DFT results

formula; space group; case; functional; result
trigonal ordered Mg0.5Cd0.5Se; P3m1; substitutional Sb impurity at the Se site (Sb_{Se}) (next to 3 Cd and 1 Mg), site fraction 1/18; DFT-r2SCAN; "net spin moment of the cell 1 μB; largest spin moment on one atom 0.229 μB"
In2GaAlAsP3; Pmm2; -; PBE+D3; volume 23.9 Å³/atom
orthorhombic CdHgTe3Zn; Imm2; (100) slab, thickness t = 4.5 Å; DFT-PBEsol; calculated smallest direct gap 1.560 eV
YB2; -; (11-20) film, about 12 Å thick, with Sc for the outermost Y; PBE+rVV10L; density of states within about 0.2 eV of the Fermi level 0.359 states/eV per atom